## Cs$_2$CdSeSO$_6$ [#160], pressure: 4.5 GPa
PBEsol results
average electron effective mass: 0.67 m_e